Computed values

With r2SCAN+rVV10, we obtain for LiInSnCl₄ (P2₁/m) an energy above the convex hull of 86 meV per atom, an E_coh per atom of 3.21 eV/atom, a ρ of 3.29 g/cm³ and a formation energy per atom including spin-orbit coupling of -1.350 eV/atom.

Calculations on SrFeGe₂ (P2₁/m) with DFT (r2SCAN) yield an electric field gradient Vzz at Sr of 1.98 ×10²¹ V/m², an electric field gradient asymmetry η at the strontium nucleus of 0.90, an absolute value of eQV_zz/h at the strontium nucleus of 14.6 MHz, a highest pure quadrupole resonance frequency of strontium of 2.26 MHz, an electric field gradient Vzz at Fe of -4.95 ×10²¹ V/m² and an electric field gradient asymmetry η at the iron nucleus of 0.86.

With r2SCAN+rVV10 shifted to the HSE06 gap, we obtain for Rb₃TaTeSe₃ (R3m) a threshold energy for direct absorption of 1 per micrometer of 2.88 eV, a computed E_onset − Eg of 0.01 eV, a threshold energy for direct absorption of 10 per micrometer of 3.07 eV, an α_direct at λ = 589 nm of 0.00 per μm and a limiting efficiency of a 0.5-micrometre-thick solar cell based on the direct absorption spectrum of 6.0 %.

With r2SCAN shifted to the HSE06 gap, we obtain for BaCuP₂O₇ (P1̄) a zero-frequency electronic refractive index of 1.67, a high-frequency relative permittivity of 2.80, an index of refraction at 589 nm of 1.69, an optical birefringence (λ → ∞) of 0.097, a Δn(589 nm) of 0.113 and a constringence of 51.

With DFT (r2SCAN), we obtain for Y₃InGe₂ (Pnma) a number of 4d electrons per yttrium atom in filled states of 2.1, an Y 4d-band center vs. EF (occupied states) of -1.89 eV, a number of 5s electrons per indium atom in filled states of 1.0, an In 5s-band center vs. EF (occupied states) of -6.54 eV, a number of 5p electrons per indium atom in filled states of 2.2 and an In 5p-band center vs. EF (occupied states) of -3.23 eV.

With DFT (r2SCAN), we obtain for ScFe₄Al (F4̄3m) a bulk modulus of 102 GPa.

Calculations on Mn₂CoAl (P4mm) with DFT (r2SCAN) yield a ρλ figure of merit along the worst transport axis of 19.5 ×10⁻¹⁶ Ω m² and a current spin polarization of -25 %.

Calculations on rhombohedral TbOF with DFT (r2SCAN) yield a formation energy of -4.2 eV/atom.